{"compound": "BaCuCrTeS2", "space_group": "P21/m", "method": "SevenNet-0 (machine-learned potential)", "transverse speed of sound in a polycrystal [km/s]": 1.883, "elastic Debye temperature [K]": 218.1}
{"compound": "Sr5CaSeTe5", "space_group": "Cm", "method": "PET-MAD-S 1.6+D3(BJ) (machine-learned potential)", "transverse speed of sound in a polycrystal [km/s]": 2.249, "elastic Debye temperature [K]": 227.5}
{"compound": "Zr2Ru3NiSi2Ge", "space_group": "Amm2", "method": "DFT (PBEsol)", "transverse speed of sound in a polycrystal [km/s]": 2.905, "elastic Debye temperature [K]": 395.3}
{"compound": "Ba3Sr3SnPb2Ge3", "space_group": "C2", "method": "PET-OMAD-S (machine-learned potential)", "transverse speed of sound in a polycrystal [km/s]": 1.661, "elastic Debye temperature [K]": 170.2}
{"compound": "intermetallic V2ZnHg3Ga2", "space_group": "Fmmm", "method": "PET-OMat-S (machine-learned potential)", "transverse speed of sound in a polycrystal [km/s]": 1.696, "elastic Debye temperature [K]": 218.8}
{"compound": "MgZn2V2O8", "space_group": "C2/m", "method": "PET-OMAD-S+D3(BJ) (machine-learned potential)", "transverse speed of sound in a polycrystal [km/s]": 3.708, "elastic Debye temperature [K]": 558.5}
{"compound": "tantalum vanadium boride (TaV3B4)", "space_group": "Cm", "method": "PET-MAD-S 1.6 (machine-learned potential)", "transverse speed of sound in a polycrystal [km/s]": 5.148, "elastic Debye temperature [K]": 792.3}
{"compound": "sodium lithium aluminum selenide (NaLiAl2Se4)", "space_group": "I-4", "method": "DFT (PBEsol)", "transverse speed of sound in a polycrystal [km/s]": 1.852, "elastic Debye temperature [K]": 212.9}